When the (112̄0) facet of GaYGe (space group P3m1, no. 156) (4.1 Å film) is calculated with HISS, the work function is 4.3 eV. When the (110) facet of Al₂Ir₃Mo (space group P4/mmm, no. 123) (6.1 Å film) is calculated with vdW-DF3-opt1, the density of states within about 0.2 eV of the Fermi level is 0.762 states/eV per atom. When the point defect V_Mg⁰ in ZnPd₂Mg (space group I4/mmm, no. 139) (32-atom cell) is calculated with HISS, the density of states within about 0.4 eV of the Fermi level is 0.195 states/eV per atom. When the point defect Ag_Cu (next to 8 Cu and 4 Rh) in Cu₆NiRh (space group P4/mmm, no. 123) (1 in 24) is calculated with hybrid DFT (HSE06), the density of states within about 0.4 eV of the Fermi level is 0.402 states/eV per atom.